We ran PBE on a Sb_Te center (site 3 of 6) in Hg2 Te3 Zn1 (space group P1) (on 1 of 12 sublattice sites) (remark: doubtful: it includes the strain energy of another functional's geometry) and found that its ΔE_sub is 1.07 eV.

We ran PET-OMAD-S (machine-learned potential) on a Hf_Ti center in rutile titanium dioxide (on 1 of 8 sublattice sites) and found that its ΔE_sub is -1.10 eV.

We ran MACE-MPA-0 (machine-learned potential) on a Cd_Ga center in D019 Fe3Ga (on 1 of 6 sublattice sites) and found that its ΔE_sub is 1.78 eV.

We ran PBE on a F_O center (next to 1 Cd, 1 Ga and 2 In) in Cd1 Ga1 In1 O4 (space group Imma) (on 1 of 16 sublattice sites) and found that its ΔE_sub is -0.42 eV.

We ran PBE+D3(BJ) on a Cl_S center in Hf1 S1 Se1 (space group P21/m) (on 1 of 8 sublattice sites) and found that its ΔE_sub is -0.04 eV.

When a Ge_Si center (10-fold site) in Co1 Ni1 Si4 (space group R-3m) (on 1 of 16 sublattice sites) is calculated with r2SCAN, the ΔE_sub is 0.77 eV.

We ran PBE+D3(BJ) on Ga substituting for Sn in SnPtTe4 (space group P2/m) (1 in 4) and found that its ΔE_sub is -0.11 eV.

We ran PBEsol on a Sr_La center in La1 Pt5 (space group P6/mmm) (on 1 of 6 sublattice sites) and found that its ΔE_sub is 1.36 eV.

When a Ta_Zr center in rock-salt zirconium carbide (space group Fm-3m) (on 1 of 16 sublattice sites) is calculated with LDA (remark: doubtful: it includes the strain energy of another functional's geometry), the ΔE_sub is 0.21 eV.

We ran LDA on a Ga_Si center in silicon carbide (SiC) (space group Imm2) (doped at 1 in 16, biaxially strained by -3% in the (110) plane) (remark: doubtful: it includes the strain energy of another functional's geometry) and found that its ΔE_sub is 2.87 eV.

When a S_As center in gallium arsenide (GaAs) (space group I-4m2) (doped at 1 in 16, biaxially strained by -3% in the (001) plane) is calculated with optB86b-vdW (remark: doubtful: it includes the strain energy of another functional's geometry), the ΔE_sub is 0.05 eV.

When S substituting for Ge (site 5 of 5) in SiGe (space group Cm) (1 in 15) is calculated with vdW-DF-cx (remark: doubtful: it includes the strain energy of another functional's geometry), the ΔE_sub is 1.22 eV.

We ran r2SCAN on a Zr_Nb center in niobium disilicide (NbSi2) (space group P3112) (on 1 of 9 sublattice sites) and found that its ΔE_sub is 0.14 eV.

We ran PBE+D3(BJ) on an As_S center (next to 3 Nb) in Mo1 Nb1 S4 (space group P-6m2) (on 1 of 16 sublattice sites) and found that its ΔE_sub is 2.24 eV.

We ran PET-OMAD-S (machine-learned potential) on Si substituting for C (next to 6 W) in TiW3C2N2 (space group P3m1) (1 in 8) and found that its ΔE_sub is 3.26 eV.

We ran revPBE on a Sn_Al center in aluminum tantalate (AlTaO4) (space group I41md) (on 1 of 6 sublattice sites) (remark: doubtful: it includes the strain energy of another functional's geometry) and found that its ΔE_sub is 5.51 eV.